(100) HfF4, reaction Hf* + F* + HBr(g) → HfBr* + HF(g) at a top Hf atom (originally bonded to 6 F), surface area of 1.52 nm² per cell by r2SCAN+rVV10 (remark: not checked against measurements) => ΔE_rxn for the ligand-uptake step 0.24 eV
gas-phase dissociative electron attachment e⁻ + VMe3 → VMe2⁻ + CH3 by ωB97M-V//ωB97X-D3(BJ) (remark: not checked against measurements) => thermodynamic energy threshold E_thr at 0 K 1.72 eV
the gas-phase dissociative electron attachment e⁻ + Ti(SH)3 → Ti(SH)2 + SH⁻ by CCSD(T)//ωB97X-D3(BJ) (remark: not checked against measurements) => thermodynamic energy threshold E_thr at 0 K 1.26 eV
ruthenium (space group Fm-3m), phosphorus replacing ruthenium at the intrinsic stacking fault on the (111) plane by r2SCAN (VASP) => relaxation volume far from the fault -1.0 Å^3
glassy Ga2O3, O atom (bonded to 3 Ga; 3.08 Å from the defect) at an O vacancy holding one H (charge -1; as H on metal; the missing O was bonded to 3 Ga; nearest metals Ga at 1.8 Å, Ga at 1.9 Å, Ga at 2.4 Å, Ga at 3.3 Å and Ga at 3.6 Å) by HSE06 on r2SCAN geometries (remark: such values missed their lab check; a learned potential made the glass; metals trap two of the electrons, and in HSE06 such forms are almost never as stable as charge +1) => ¹⁷O QCC (C_Q) 6.35 MHz
freestanding Hf0.5Zr0.5O2 membrane with (001) faces and 4 cation layers, derived from the polar oIII polymorph (Pca2_1), c is the polar axis, cation planes alternate between Hf and Zr, equilibrium in-plane lattice, areas of the original cut, nothing adsorbed, face names follow the as-cut polarization by r2SCAN on r2SCAN+rVV10 geometries (remark: not checked against measurements) => relative energy of the parent bulk polymorph, referenced to bulk monoclinic P21/c 55.3 meV per cation
Si(110) covered with hydrogen except at the reacting site, band of the scissor of SiH2 bonded to Ge and Si (one mode per cell) at the reacting site after the step Si2H6(g) → Si2H5* + H* (at two bonded surface atoms (bare Ge and bare Ge)), in-plane cell area of 1.3 nm² by r2SCAN+rVV10 (remark: not checked against measurements; this method's intensities are noisy on Si and Ge, and weak ones by twofold or more; the product may have lower forms) => I_IR per cell (E ⊥ surface) 8.3 km/mol
In-Ga-Zn oxide (amorphous, 1:1:2 metal atomic ratio), O atom (bonded to 1 In and 3 Zn; 3.68 Å from the defect) at interstitial H (charge -1; as a hydroxyl; nearest metals In at 2.5 Å, In at 2.6 Å, Zn at 2.6 Å, Zn at 2.8 Å and In at 2.9 Å) by DFT-r2SCAN (remark: such values missed their lab check; a learned potential made the glass; metals trap two of the electrons, and in HSE06 such forms are almost never as stable as charge +1) => ¹⁷O QCC (C_Q) 4.63 MHz, asymmetry parameter of the nuclear quadrupole interaction 0.21
B3Nb2 (space group Cmcm), single-crystalline, (010) top surface, I ∥ [001], specularity parameter p = 0 at all surfaces by r2SCAN + a Boltzmann size-effect model (remark: not checked against measurements; its bulk resistivity comes from a calculation that missed its lab check) => resistivity at 295 K for a film thickness of 5 nm 13.6 μΩ·cm, resistivity at 295 K for a film thickness of 10 nm 11.3 μΩ·cm, resistivity at 295 K for a film thickness of 20 nm 10.0 μΩ·cm
Al2SiO5 with an amorphous structure, one triplet O2 molecule, most favorable site in one cell, center to nearest glass atom 2.49 Å before insertion, shortest contact after insertion 2.22 Å for O–Al, no thermal motion by r2SCAN+rVV10 (remark: a learned potential made the glass; the search can miss sites where the gas takes an electron or reacts) => total Bader charge of the molecule -0.10 e, retained fraction of the free molecule's spin moment, m/m_free 0.95, bond length of the molecule 1.226 angstrom, largest single-atom displacement of the glass network 0.30 angstrom, glass deformation energy E_def 0.15 eV
bond scission step MoNI2* → MoI2* + N* on the Mo/N-terminated (001) facet of β-Mo2N by rev-vdW-DF2 (remark: this method puts whole depositions too far uphill; the program warned about an electronic state) => ΔE of reaction with adsorbates at infinite separation 0.06 eV
IGZO (space group P2/m), Pt_Ga center, cation-ordered phase, lowest-total-energy configuration at each defect charge by DFT-HSE06 (remark: not checked against measurements) => relaxation volume for q = +1, E_F at the VBM 7.3 Å^3, relaxation volume for q = +1, E_F at the CBM 11.0 Å^3, strain derivative of the defect formation energy, dE_f/dε, for biaxial tension in the (001) plane, q = +1, E_F at the VBM -23 meV/%, rate of change of formation energy with axial tensile strain, stress applied along [100] only, charge +1, electron chemical potential at the valence band maximum 56 meV/%
amorphous SiO2 with 4.1 OH/nm², reaction W(CO)6 → W(CO)5* + CO, cell footprint 1.45 nm², gas pressure set to 10 Pa by transition-state theory on HSE06-D3(BJ)//r2SCAN+rVV10 (remark: r2SCAN+rVV10 missed its lab check on sticking probabilities; one patch of a glass that a learned potential made; the slab has a lower form) => Arrhenius activation energy of the reaction from the adsorbed state at 250 °C 1.34 eV, base-10 logarithm of the unimolecular rate constant from the adsorbed state in s⁻¹ at 250 °C 0.3, log10(k_rev/s⁻¹) at 250 °C 8.9, log10 of the fraction of impinging molecules that react at 250 °C -9.6
gas-phase protolysis IrCp(CO)2 + HCl → IrCl(CO)2 + CpH by PW6B95-D3(BJ)//ωB97X-D3(BJ) (remark: the same calculation in ωB97M-V missed its lab check on transition metals' reaction enthalpies) => reaction enthalpy ΔH_r (298 K) 99.6 kJ mol⁻¹
gas-phase reaction GeMe3(OH) → GeMe2(OH) + Me by PBE0-D3(BJ) => ΔH_diss(298 K) of the bond 325.0 kJ mol⁻¹, molar reaction entropy Δ_rS_m at 298 K and 1 bar 163 J/(mol K)
clean Ge(001)-(2×1) under +1.5% biaxial strain, reaction AsH3(g) → AsH2* + H* (dissociative adsorption) at the two atoms of one dimer (bare Ge and bare Ge), A = 2.64 nm² per surface cell by r2SCAN+rVV10 => d_As-Ge (new bond, final state) 2.45 angstrom, d_H-Ge (new bond, final state) 1.54 angstrom
reactant complex of the gas-phase abstraction Ru(dmbd)(CO)3 + CH3 → Ru(CH3C(CH2)C(CH2)CH2)(CO)3 + CH4, doublet; dmbd: 2,3-dimethylbutadiene by ωB97M-V//ωB97X-D3(BJ) (remark: not checked against measurements) => relative enthalpy at 298 K (vs. separated reactants) -5.3 kJ mol⁻¹
gaseous GeH2Cl2⁻, doublet, anion of: dichlorogermane by ωB97X-D3(BJ) => Hirshfeld charge of the germanium atom 0.07 e, charge on each hydrogen atom by Hirshfeld partitioning -0.10 e, charge on each chlorine atom by Hirshfeld partitioning -0.44 e, Ge Hirshfeld spin population 0.59, Hirshfeld spin population on each H atom 0.04, Hirshfeld spin population on each Cl atom 0.16
aqueous cleavage of the Si-Cl bond of Si(OSiH3)(OH)2-Cl (a cluster model of SiO2 with leftover Cl) by water, model with 3 extra explicit waters, reacting directly in pure water without forming an adduct by PBE0-D3(BJ)/SMD//B3LYP-D4 (remark: this method missed its lab check; the change with temperature is unreliable) => base-10 logarithm of the per-bond Eyring rate (s⁻¹) in neat water at 80 °C 5.1, base-10 logarithm of the per-bond Eyring rate (s⁻¹) in neat water at 160 °C 5.2
a-GaZnO (Ga:Zn = 1:1), O atom (bonded to 3 Ga; 3.41 Å from the defect) at interstitial H (charge +1; as a hydroxyl; nearest metals Zn at 2.3 Å, Zn at 2.4 Å, Zn at 2.5 Å, Zn at 2.8 Å and Zn at 3.2 Å) by DFT-r2SCAN (remark: not checked against measurements; a learned potential made the glass; without the cell's charged background, about 0.2 eV higher per unit of positive charge; with the core hole its sign may differ) => initial-state contribution to the O 1s binding energy shift from the average over O atoms in the defect-free film 0.30 eV, O 1s binding energy shift in the initial-state approximation, relative to the same atom without the defect 0.03 eV
the gas-phase ion-pair formation e⁻ + Ga(PH3) → Ga⁻ + PH3⁺ + e⁻ by CCSD(T)//ωB97X-D3(BJ) (remark: not checked against measurements; an atom's spin-orbit lowering may be too small) => thermodynamic energy threshold E_thr at 0 K 9.71 eV
bare (100) face of TiN, Hf atom (bonded to 4 I, and to N of the surface) of intact adsorbed HfI4, surface concentration Γ = 0.86 nm⁻² by PBEsol ΔSCF on r2SCAN+rVV10 geometries (remark: not checked against measurements; less sure for a transition metal in a compound) => Hf 4f7/2 chemical shift from hafnium bonded to 4 I in the free HfI4 molecule, vacuum-referenced by adding the adsorbate-free surface's work function -4.55 eV
zinc oxide, Pt_Zn center, charge +1, spin 1/2, about Cs symmetry, nucleus: Pt with 5 O at 2.03 to 2.21 Å, part of the defect and with the most spin by DFT-HSE06 (remark: transition-metal guests' couplings missed their lab check; the orbital term is left out, and may be large) => ¹⁹⁵Pt dipolar hyperfine constant A_dip (A_∥ = A_iso + 2A_dip) 235 MHz
interstitial H near the interface of SiO2 on the polar faces of GaN, 4.8 Å into the GaN from interface 2, the N face, (000-1), of GaN against SiO2, bonded to 1 N at charge +1, bonded to 3 Ga at charge -1 by TASK (remark: one site in one model; a metastable level in HSE06; the same calculation in HSE06 missed its lab check) => Fermi level position above the GaN VBM where the stable charge state changes between 0 and -1 1.27 eV